Calculated properties

We ran HSE06-D3(BJ)//r²SCAN+rVV10 with a ωB97M-V cluster correction on the reaction Si(SiH3)4(g) + H* → Si(SiH3)3* + SiH4(g) (exchange with a surface group; the two bonds swap partners) at a surface Si atom on (111) face of silicon capped with hydrogen atoms (surface supercell of 1.15 nm²) (remark: not checked against measurements) and found that its adsorption energy prior to reaction, negative for binding is -0.50 eV, its reaction energy from separated reactants to separated products is -0.64 eV, its E(adsorbed products) − E(separated reactants), before desorption is -0.81 eV and its desorption energy of the gas-phase product is 0.17 eV.
We ran HSE06-D3(BJ)//r²SCAN+rVV10 on the reaction O-H* + Zr(MeCp)2Me(OMe) → O-Zr(MeCp)2(OMe)* + CH4 (first ligand exchange) on hydroxylated α-Al2O3(0001), with 15.3 bridging OH per nm² (1.37 nm² cell) (remark: not checked against measurements) and found that its adsorption energy prior to reaction (negative values indicate binding) is -1.13 eV, its reaction energy from separated reactants to separated products is -2.01 eV, its energy of reaction with all products still adsorbed, relative to the isolated reactants is -2.28 eV and its E_des of the gas-phase product is 0.27 eV.
When the reaction OH* + NH3 → NH2* + H2O (surface group's replacement) on hydroxylated rutile SnO2(110) with 4.7 terminal OH and 4.7 bridging OH per nm² (surface supercell of 1.29 nm²) is calculated with HSE06-D3(BJ)//r²SCAN+rVV10 (remark: not checked against measurements; sensitive to the slab's thickness), the adsorption energy prior to reaction, negative for binding is -0.58 eV and the E(adsorbed products) − E(separated reactants), before desorption is -0.28 eV.
When the etch step *Ti + *OH + HCl(g) → *Ti-Cl + H2O(g) (HCl turning OH into H2O; once the site has reacted with 1 HCl) on clean (001) surface of anatase TiO2 (cell area 1.28 nm²) is calculated with ωB97M-V//r²SCAN+rVV10 (remark: not checked against measurements; the surface is metastable, as it has a lower form), the pre-reaction adsorption energy, negative for a bound state is -0.23 eV.
When the reaction PH3(g) → PH2* + H* (dissociative adsorption; PH2 goes to the Ga atom and H to the Sb atom) at two bonded surface atoms (bare Ga and bare Sb) on clean (110)-oriented GaAs surface (surface supercell of 1.35 nm²) is calculated with HSE06-D3(BJ)//r²SCAN+rVV10 (remark: not checked against measurements), the adsorption energy prior to reaction, negative for binding is -0.95 eV and the reaction energy from separated reactants to product is -0.03 eV.
When the ligand transfer F* + Si(CH3)3(NMe2) → NMe2* + SiF(CH3)3, which hands NMe2 to a top Mg atom (originally bonded to 5 F) on MgF2(110) (1.58 nm² cell) is calculated with HSE06-D3(BJ)//r²SCAN+rVV10 (remark: not checked against measurements), the pre-reaction adsorption energy, negative for a bound state is -1.35 eV, the reaction energy from the separated reactants to the separated products is 1.37 eV, the energy of the adsorbed products relative to the separated reactants, before desorption is 0.41 eV and the desorption energy of the volatile product is 0.96 eV.
When the reaction CoCp2 → Co(C5H5)* + C5H5* (dissociative adsorption) on bare Ru(0001) (1.01 nm² cell) is calculated with r²SCAN+rVV10 (remark: not checked against measurements), the adsorption energy prior to reaction, negative for binding is -1.92 eV, the reaction energy from separated reactants to product is -4.18 eV and the ΔE_rxn from the separated reactants to the product, at the most favourable site found is -4.29 eV.
We ran HSE06-D3(BJ)//r²SCAN+rVV10 on the reaction H2S(g) → SH* + H* (dissociative adsorption; SH goes to the Al atom and H to the As atom) at two bonded surface atoms (bare Al and bare As) on clean AlAs(110) (1.36 nm² cell) (remark: not checked against measurements) and found that its adsorption energy prior to reaction (negative values indicate binding) is -1.18 eV and its reaction energy ΔE (separated reactants → product) is -1.38 eV.
We ran ωB97M-V//r²SCAN+rVV10 on the reaction O-Sb(OEt)2* + H → O-Sb(OEt)(OCHMe)* + H2 (hydrogen abstraction by a radical; following O-H* + Sb(OEt)3 → O-Sb(OEt)2* + EtOH; the grafted Sb is bonded to one O of the surface) on low-cristobalite SiO2(101) with 4.9 single silanol groups per square nanometre (surface supercell of 1.63 nm²) (remark: not checked against measurements) and found that its adsorption energy prior to reaction, negative for binding is 0.14 eV, its reaction energy from separated reactants to separated products is -0.29 eV, its E(adsorbed products) − E(separated reactants), before desorption is -0.35 eV and its desorption energy of the gas-phase product is 0.06 eV.
We ran rev-vdW-DF2//r²SCAN+rVV10 on the ligand transfer O* + TaF5 → O-TaF4* + F*, which hands F to a top Mg atom (originally bonded to 5 O) on clean MgO(100) surface (cell area 1.41 nm²) (remark: not checked against measurements) and found that its pre-reaction adsorption energy, negative for a bound state is -2.79 eV and its reaction energy relative to the separated reactants is -0.35 eV.
We ran RPBE//r²SCAN+rVV10 on the etch step (*Ge)2(*GeF)GeF + NH3(g) → (*Ge)2(*GeF)Ge(NH2) + HF(g) (NH3 replacing F) on dimerized Ge(100)-(2×1) with one terminal Ge-F bond per dimer atom (in-plane cell area of 1.28 nm²) (remark: not checked against measurements) and found that its pre-reaction adsorption energy (negative = favorable) is -0.32 eV, its reaction energy from separated reactants to separated products is 0.32 eV, its energy of reaction for the most favourable site examined, with reactants and products at infinite separation is 0.26 eV, its reaction energy ΔEr (free reactants to adsorbed products, desorption excluded) is 0.10 eV and its desorption energy E_des of the volatile product is 0.23 eV.
We ran RPBE//r²SCAN+rVV10 on the reaction N2H4 → NHNH2* + H* (dissociative adsorption) on InGaZnO4 (amorphous, bare surface) (simulation cell of area 1.16 nm²) (remark: not checked against measurements; one patch of a glass that a learned potential made) and found that its adsorption energy prior to reaction (negative values indicate binding) is -1.26 eV, its reaction energy ΔE (separated reactants → product) is -0.44 eV and its ΔE_rxn relative to the separated reactants, best site found is -0.92 eV.
We ran rev-vdW-DF2//r²SCAN+rVV10 on the reaction Sb(CH3)3(g) → Sb(CH3)2* + CH3* (dissociative adsorption; Sb(CH3)2 goes to the As atom and CH3 to the In atom) at two bonded surface atoms (bare In and bare As) on clean (110)-oriented InAs surface (surface supercell of 1.57 nm²) (remark: not checked against measurements) and found that its adsorption energy prior to reaction, negative for binding is -0.83 eV and its reaction energy from separated reactants to product is -0.86 eV.
When the reaction In(CH3)3(g) → In(CH3)2* + CH3* (dissociative adsorption; In(CH3)2 goes to the P atom and CH3 to the In atom) at two top atoms that face each other across a trough (bare In and bare P) on clean InP(110) (1.47 nm² cell) is calculated with rev-vdW-DF2//r²SCAN+rVV10 (remark: not checked against measurements), the adsorption energy prior to reaction (negative values indicate binding) is -1.16 eV and the reaction energy ΔE (separated reactants → product) is -1.22 eV.
When the reaction AlCH3(g) + H* → AlH(CH3)* (insertion in a surface bond) at a surface Si atom on (11-20) face of 4H-SiC terminated by hydrogen (simulation cell of area 1.07 nm²) is calculated with r²SCAN+rVV10 (remark: not checked against measurements), the adsorption energy prior to reaction (negative values indicate binding) is -0.44 eV and the reaction energy ΔE (separated reactants → product) is -1.29 eV.
We ran RPBE//r²SCAN+rVV10 on the ligand transfer F* + Hacac → acac* + HF, which hands acac to a top Al atom (originally bonded to 5 F) on five-coordinate site of α-AlF3(01-12) (cell area 1.92 nm²) (remark: not checked against measurements) and found that its pre-reaction adsorption energy, negative for a bound state is -0.99 eV and its reaction energy from the separated reactants to the separated products is -0.22 eV.
We ran rev-vdW-DF2//r²SCAN+rVV10 on the reaction SiH2Cl2(g) → SiH2Cl* + Cl* (dissociative adsorption; SiH2Cl goes to the In adatom and Cl to the In rest atom) at an adatom and the nearest rest atom (bare In and bare In) on clean InN(0001)-2×2 with In adatoms (1.30 nm² cell) (remark: not checked against measurements; its electronic state is in doubt) and found that its adsorption energy prior to reaction, negative for binding is -0.46 eV.
We ran ωB97M-V//r²SCAN+rVV10 on the reaction GaCl3(g) + NH2* → NH(GaCl2)* + HCl(g) (exchange with a surface group; the two bonds swap partners) at a surface Al atom on otherwise clean AlN(10-10) surface (H bonded to a neighbouring N, A = 1.23 nm² per cell) (remark: not checked against measurements; the reference surface relaxed to a lower form; the surface rearranged as it relaxed) and found that its adsorption energy prior to reaction, negative for binding is -3.90 eV and its reaction energy from separated reactants to separated products is -1.25 eV.
When the reaction Ga-N-H* + SiH2I2 → Ga-N-SiH2I* + HI (next cycle's ligand exchange; following N-H* + GaMe3 → N-GaMe2* + CH4 and then N-GaMe2* + NH3 → N-GaMe(NH2)* + CH4 and then N-GaMe(NH2)* + NH3 → N-Ga(NH2)2* + CH4; the grafted Ga is bonded to one N and one NH2 of the surface) on β-phase Si3N4(0001) at coverages of 6.0 NH2 nm⁻² and 6.0 NH nm⁻² (simulation cell of area 1.50 nm²) is calculated with HSE06-D3(BJ)//r²SCAN+rVV10 (remark: not checked against measurements), the adsorption energy prior to reaction (negative values indicate binding) is -1.90 eV, the reaction energy from separated reactants to separated products is -0.19 eV, the energy of reaction ΔEr at the most favourable site studied (reactants and products both separated) is -0.40 eV, the energy of reaction with all products still adsorbed, relative to the isolated reactants is -1.85 eV and the E_des of the gas-phase product is 1.66 eV.
We ran r²SCAN+rVV10 on the etch step CHF3(g) → CF (on 3 Ta) + F (on 1 Ta) + F (on 3 Ta) + H (on 1 Ta), where that H hasn't left its own atom, but only leans on the surface (CHF3 breaking its C-F bond) on bare θ-TaN(0001), ending in Ta (0.89 nm² cell) (remark: not checked against measurements; its electronic state is in doubt; the surface is metastable, as it has a lower form) and found that its pre-reaction adsorption energy, negative for a bound state is -0.25 eV and its reaction energy relative to the separated reactants is -5.43 eV.
We ran r²SCAN+rVV10 on the reaction O-H* + Ga(iPr)3 → O-Ga(iPr)2* + C3H8 (first ligand exchange) on hydroxylated β-Ga2O3 substrate, (010) face, OH site density 5.8 nm^-2 (terminal) and 5.8 nm^-2 (bridging) (surface supercell of 1.37 nm²) (remark: not checked against measurements) and found that its adsorption energy prior to reaction, negative for binding is -1.45 eV, its reaction energy from separated reactants to separated products is -2.14 eV, its energy of reaction from isolated reactants to isolated products, at the best site identified is -2.37 eV, its E(adsorbed products) − E(separated reactants), before desorption is -2.42 eV and its desorption energy of the gas-phase product is 0.28 eV.
When the etch step NF3(g) → F (on 1 Ga) + NF2 (on 1 P) (NF3 breaking its N-F bond) on clean GaP(110) surface (cell area 1.25 nm²) is calculated with ωB97M-V//r²SCAN+rVV10 (remark: not checked against measurements), the pre-reaction adsorption energy, negative for a bound state is -0.26 eV and the reaction energy relative to the separated reactants is -2.36 eV.
We ran r²SCAN+rVV10 on the reaction AsH2C(CH3)3(g) → AsHC(CH3)3* + H* (dissociative adsorption; AsHC(CH3)3 goes to the Al atom and H to the Sb atom) at two bonded surface atoms (bare Al and bare Sb) on clean (110)-oriented AlSb surface (surface supercell of 1.61 nm²) (remark: not checked against measurements) and found that its adsorption energy prior to reaction, negative for binding is -1.15 eV and its reaction energy from separated reactants to product is -0.58 eV.
When the reaction (O)2InMe* + H2O → (O)2In(OH)* + CH4 (co-reactant's ligand exchange; following O-H* + InMe3 → O-InMe2* + CH4 and then O-H* + O-InMe2* → (O)2InMe* + CH4; the grafted In is bonded to three O of the surface) on hydroxylated bixbyite In2O3(111) (3.4 bridging OH nm⁻²) (surface supercell of 1.78 nm²) is calculated with r²SCAN+rVV10 (remark: not checked against measurements), the adsorption energy prior to reaction, negative for binding is -0.99 eV, the reaction energy from separated reactants to separated products is -0.26 eV, the E(adsorbed products) − E(separated reactants), before desorption is -0.46 eV and the desorption energy of the gas-phase product is 0.20 eV.
We ran rev-vdW-DF2//r²SCAN+rVV10 on the etch step F2(g) → F (on a further Ge and a further Si) + F (on the site's neighbour Si), with the surface's Ge-Si parted (the first reaction of F2 near the Ge-Si back bond of (*Ge)(*Si)(*SiF)GeF) on Si0.5Ge0.5(100)-(2×1), with one F on each dimer atom (at a site with one Ge that starts bonded to F at 1.75, Si at 2.40, Si at 2.47 and Ge at 2.44 Å, 1.22 nm² cell) (remark: not checked against measurements; one random arrangement of the alloy) and found that its pre-reaction adsorption energy (negative = favorable) is -0.15 eV and its product energy relative to the separated reactants is -6.39 eV.
We ran r²SCAN+rVV10 on the ligand transfer F* + SOCl2 → Cl* + SOFCl, which hands Cl to a top Zn atom (originally bonded to 5 F) on ZnF2(110) (1.65 nm² cell) (remark: not checked against measurements) and found that its pre-reaction adsorption energy, negative for a bound state is -1.14 eV, its reaction energy from the separated reactants to the separated products is -0.16 eV, its energy of the adsorbed products relative to the separated reactants, before desorption is -0.52 eV, its desorption energy of the volatile product is 0.36 eV and its reaction energy ΔE = E(separated products) − E(separated reactants), lowest-energy surface structure found is -0.31 eV.
When the reaction PH3(g) + CH3* → PH2* + CH4(g) (exchange with a surface group; the molecule's H atom bonds to the surface group's C atom, and the rest of the molecule stays on the surface) at a surface In atom on otherwise clean InSb(110) (a neighbouring Sb bears H, 1.80 nm² cell) is calculated with RPBE//r²SCAN+rVV10 (remark: not checked against measurements), the adsorption energy prior to reaction, negative for binding is -0.12 eV, the reaction energy from separated reactants to separated products is -0.64 eV, the E(adsorbed products) − E(separated reactants), before desorption is -0.51 eV and the desorption energy of the gas-phase product is -0.13 eV.
We ran rev-vdW-DF2//r²SCAN+rVV10 on the reaction BH3 → BH2* + H* (dissociative adsorption) on bare Co(0001) facet (surface supercell of 0.84 nm²) (remark: not checked against measurements) and found that its adsorption energy prior to reaction, negative for binding is -2.28 eV, its reaction energy from separated reactants to product is -2.20 eV and its ΔE_rxn from the separated reactants to the product, at the most favourable site found is -2.23 eV.
When the reaction B(CH3)3(g) → B(CH3)2* + CH3* (dissociative adsorption) at two neighbouring top atoms (bare C and bare C) on otherwise hydrogen-terminated diamond(111) (surface supercell of 0.88 nm²) is calculated with HSE06-D3(BJ)//r²SCAN+rVV10 (remark: not checked against measurements; a structure isn't fully relaxed; its electronic state is in doubt), the adsorption energy prior to reaction, negative for binding is -0.44 eV and the reaction energy from separated reactants to product is -2.51 eV.
We ran rev-vdW-DF2//r²SCAN+rVV10 on the reaction CCTBA → CO* + C11H10Co2O5* (dissociative adsorption) on bare Pt(111) facet (surface supercell of 1.07 nm²) (remark: not checked against measurements; its electronic state is in doubt) and found that its adsorption energy prior to reaction, negative for binding is -2.32 eV, its reaction energy from separated reactants to product is -2.60 eV and its ΔE_rxn from the separated reactants to the product, at the most favourable site found is -4.51 eV.
We ran RPBE//r²SCAN+rVV10 on the ligand transfer O* + COF2 → O-COF* + F*, which hands F to a top Y atom (originally bonded to 5 O) on clean (111) surface of bixbyite Y2O3 (cell area 1.94 nm²) (remark: not checked against measurements) and found that its pre-reaction adsorption energy, negative for a bound state is -1.16 eV and its reaction energy relative to the separated reactants is -1.88 eV.
We ran ωB97M-V//r²SCAN+rVV10 with a CCSD(T) cluster correction on the reaction Ge2H6(g) + H* → GeH3* + GeH4(g) (exchange with a surface group; the molecule's Ge atom gives one of its own H atoms to the leaving group, and takes the surface's) at a surface Sn atom next to Ge on H-terminated Ge(001)-(2×1) (surface supercell of 2.56 nm²) (remark: not checked against measurements) and found that its adsorption energy prior to reaction, negative for binding is -0.46 eV.